DFT results

Cl4 I2 Rb2 U1 (space group I4/mmm, tetragonal) by r2SCAN+U => sizes of spin moments (with spin-orbit coupling, U) 1.73 μB, net spin moment (with spin-orbit coupling) 1.88 μB per formula unit
C8H8Br2CoN2S2 (space group C2/c, monoclinic) by r2SCAN+rVV10 => nearest neighbours (Co–Br) 2.38 Å
Al4 As4 Cd1 S1 (space group R3m, rhombohedral) by r2SCAN => hole mass (in the ab plane) 0.57 m_e, hole mass (along c) 12 m_e
Al1 In1 Pt4 Y2 (space group P-3m1, trigonal) by r2SCAN => volume 19.4 Å³/atom